DFT results

Q: What does r2SCAN+rVV10 give for monoclinic (P21/c) ZrO2 (clamped to the polar phase's (001) plane at -3% biaxial strain, in its own lowest orientation) (remark: not checked against measurements)?
A: The mean static dielectric constant at fixed strain is 18.5, the strain-clamped static relative permittivity normal to the film, longest cell axis out of plane and unique twofold axis in plane is 15.9, the average high-frequency dielectric constant ε$_{∞}$ is 4.93, the lowest principal static dielectric constant at constant strain is 15.7, the median principal value of the static relative permittivity tensor, constant strain is 19.4 and the largest principal static dielectric constant at fixed strain is 20.5.

Task: estimate the LDA result for Ruddlesden-Popper Sr$_{2}$TiO$_{4}$ with 1 La_Sr + 1 Na_Sr in a supercell of 4 formula units (lowest arrangement found, stress-free, space group Cm, the ideal Ruddlesden-Popper cell's axes a ≤ b, single domain at 0 K and fixed strain) (remark: the same calculation in r2SCAN+rVV10 missed its lab check; the cell is polar, so this may be a frozen ferroelectric's response).
Answer: average static permittivity ⟨ε$_{s}$⟩ 46.1, static relative permittivity along the a axis 62.3, static relative permittivity along the b axis 57.6 and zero-frequency relative permittivity for E ∥ c 18.5

Task: estimate the PBEsol result for t-phase HfO$_{2}$ (P42/nmc) with 3.12% Ba (cation-site basis) and 1.56% compensating O vacancies (O-site basis) (polar-phase (111) in-plane lattice, ε$_{∥}$ = 0%, this phase in its lowest-energy epitaxial orientation, single quasirandom Hf$_{31}$BaO$_{63}$ supercell) (remark: the same calculation in r2SCAN+rVV10 missed its lab check; the tetragonal cell is distorted, and is tetragonal only on average).
Answer: mean static dielectric constant at fixed strain 31.3, static κ normal to the film at fixed strain, fourfold axis about 55° off the film normal 30.8, lowest principal static dielectric constant at constant strain 27.0, median principal value of the static relative permittivity tensor, constant strain 30.0 and largest principal static dielectric constant at fixed strain 37.0

Q: What does r²SCAN give for the polar Pca2₁ phase of Hf$_{0.5}$Zr$_{0.5}$O$_{2}$ with 18.8 cat.% La and compensating vacancies on 4.69% of O sites (stress-free, Hf$_{13}$Zr$_{13}$La$_{6}$O$_{61}$ SQS supercell, one configuration) (remark: the polar phase is strongly distorted)?
A: The mean static dielectric constant at fixed strain is 26.5, the ε$_{aa}$(0) at fixed strain, a being the long axis is 25.5, the ε$_{22}$^S (static) is 25.7 and the clamped static relative permittivity along the polar axis c is 28.4.

Task: estimate the PBEsol result for rutile TiO2 with 1 Al for Ti and 1 Ta for Ti in 8 formula units (lowest arrangement found, (110) film at +2% biaxial strain, space group P1, the ideal rutile cell's axes a ≤ b, single domain at 0 K and fixed strain) (remark: the same calculation in r2SCAN+rVV10 missed its lab check; for one orientation of the dopants; the cell is polar, so this may be a frozen ferroelectric's response; undoped rutile TiO2 comes out much too soft).
Answer: average static permittivity ⟨ε$_{s}$⟩ 166, out-of-plane static dielectric constant 132, static relative permittivity along the a axis 111, static relative permittivity along the b axis 167 and zero-frequency relative permittivity for E ∥ c 221

Q: What does PBEsol give for a rutile TiO$_{2}$/SnO$_{2}$ (001) superlattice (1 and 3 cation planes in turn, stress-free, space group Cmmm, the ideal rutile cell's axes a ≤ b, single domain at 0 K and fixed strain) (remark: the same calculation in r2SCAN+rVV10 missed its lab check; undoped rutile TiO2 comes out much too soft)?
A: The average static permittivity ⟨ε$_{s}$⟩ is 21.8, the static dielectric constant along the stacking direction is 19.9, the static relative permittivity along the a axis is 22.7, the static relative permittivity along the b axis is 22.7 and the zero-frequency relative permittivity for E ∥ c is 19.9.

Q: What does r2SCAN+rVV10 with PBEsol's Born charges and ε∞ give for (Pb, F) co-doped anatase TiO$_{2}$ (1 Pb_Ti + 2 F_O in 8 f.u.) (lowest-energy arrangement identified, zero stress, space group P$\bar{4}$2m, ideal anatase setting with a ≤ b, monodomain, clamped (constant-strain) response at 0 K) (remark: this method missed its lab check)?
A: The average static permittivity ⟨ε$_{s}$⟩ is 40.8, the static relative permittivity along the a axis is 48.4, the static relative permittivity along the b axis is 48.4 and the zero-frequency relative permittivity for E ∥ c is 25.8.

Task: estimate the r2SCAN+rVV10 result for (Al, Nb)-codoped t-HfO$_{2}$ (P42/nmc) with dopants on 6.25% and 6.25% of cation sites, respectively (polar-phase (001) in-plane lattice, ε$_{∥}$ = +2%, this phase in its lowest-energy epitaxial orientation, single quasirandom Hf$_{28}$Al$_{2}$Nb$_{2}$O$_{64}$ supercell) (remark: this method missed its lab check; the tetragonal cell is distorted, and is tetragonal only on average).
Answer: mean static dielectric constant at fixed strain 23.8, static relative permittivity perpendicular to the film plane, strain held fixed, 4-fold axis lying in the plane 27.1, lowest principal static dielectric constant at constant strain 16.6, median principal value of the static relative permittivity tensor, constant strain 25.0 and largest principal static dielectric constant at fixed strain 29.8

Task: estimate the PBEsol result for Ca/Ta co-substituted anatase TiO$_{2}$ with 1 Ca and 2 Ta on the Ti sublattice per 16 f.u. (lowest-energy configuration found, relaxed to zero stress, space group P1, parent anatase axes with a ≤ b, single domain at 0 K and constant strain) (remark: the same calculation in r2SCAN+rVV10 missed its lab check; the cell is polar, so this may be a frozen ferroelectric's response).
Answer: average static permittivity ⟨ε$_{s}$⟩ 49.8, static relative permittivity along the a axis 58.0, static relative permittivity along the b axis 64.8 and zero-frequency relative permittivity for E ∥ c 26.7

Task: estimate the r2SCAN+rVV10 with PBEsol's Born charges and ε∞ result for defective BaTiO$_{3}$ in the perovskite structure with 1 O vacancy and 2 Ti-site Al per 8 f.u. (lowest arrangement found, stress-free, space group P4mm, pseudocubic axes a ≤ b ≤ c, single domain at 0 K and fixed strain) (remark: this method missed its lab check; the cell is polar, so this may be a frozen ferroelectric's response).
Answer: average static permittivity ⟨ε$_{s}$⟩ 102, static relative permittivity along the a axis 141, static relative permittivity along the b axis 141 and zero-frequency relative permittivity for E ∥ c 22.4

Task: estimate the PBEsol result for a rutile cell of 8 TiO$_{2}$ formula units with substitution of 1 Al for Ti and 1 F for O (pseudomorphic (101) film on SnO$_{2}$, lowest-energy arrangement identified, space group P1, parent rutile axes, single-domain constant-strain response at 0 K) (remark: the same calculation in r2SCAN+rVV10 missed its lab check; for one orientation of the dopants; the cell is polar, so this may be a frozen ferroelectric's response; undoped rutile TiO2 comes out much too soft).
Answer: average static permittivity ⟨ε$_{s}$⟩ 68.6, out-of-plane static dielectric constant 88.4, static relative permittivity along the a axis 50.6, static relative permittivity along the b axis 50.1 and zero-frequency relative permittivity for E ∥ c 105

Task: estimate the r²SCAN result for Sc/V co-substituted Pca2₁ ZrO$_{2}$ (Sc on 9.38% of cation sites, V on 9.38% of cation sites) (stress-free, Zr$_{26}$Sc$_{3}$V$_{3}$O$_{64}$ SQS supercell, one configuration) (remark: linear only in small fields).
Answer: mean static dielectric constant at fixed strain 32.4, ε$_{aa}$(0) at fixed strain, a being the long axis 27.1, ε$_{22}$^S (static) 34.7 and clamped static relative permittivity along the polar axis c 35.3

Q: What does HSE06 give for monoclinic (P21/c) Hf0.5Zr0.5O2 with Sc on 6.25% of the cation sites, compensating vacancies on 1.56% of the O sites and uncompensated vacancies on 3.12% of the O sites (stress-free, one quasi-random Hf15Zr15Sc2O61 cell) (remark: not checked against measurements)?
A: The mean static dielectric constant at fixed strain is 17.8, the average high-frequency dielectric constant ε$_{∞}$ is 4.63, the lowest principal static dielectric constant at constant strain is 15.3, the median principal value of the static relative permittivity tensor, constant strain is 18.3 and the largest principal static dielectric constant at fixed strain is 19.8.

Task: estimate the r2SCAN+rVV10 with PBEsol's Born charges and ε∞ result for anatase TiO2 with 2 Al for Ti and 2 Cl for O in 8 formula units (lowest arrangement found, stress-free, space group P-1, the ideal anatase cell's axes a ≤ b, single domain at 0 K and fixed strain) (remark: this method missed its lab check).
Answer: average static permittivity ⟨ε$_{s}$⟩ 17.9, static relative permittivity along the a axis 20.6, static relative permittivity along the b axis 23.2 and zero-frequency relative permittivity for E ∥ c 9.80

Task: estimate the PBEsol result for polar orthorhombic (Pca21) HfO2 with Gd on 3.12% of the cation sites, Sc on 3.12% of the cation sites and compensating vacancies on 1.56% of the O sites (stress-free, one quasi-random Hf30GdScO63 cell).
Answer: mean static dielectric constant at fixed strain 22.2, ε$_{aa}$(0) at fixed strain, a being the long axis 19.8, ε$_{22}$^S (static) 24.1 and clamped static relative permittivity along the polar axis c 22.7

Q: What does PBEsol give for (Sc, W) co-doped monoclinic HfO$_{2}$ (P21/c) with 6.25% Sc and 3.12% W on the cation sites (stress-free, Hf$_{29}$Sc$_{2}$WO$_{64}$ SQS supercell, one configuration)?
A: The mean static dielectric constant at fixed strain is 18.8, the lowest principal static dielectric constant at constant strain is 15.3, the median principal value of the static relative permittivity tensor, constant strain is 19.5 and the largest principal static dielectric constant at fixed strain is 21.7.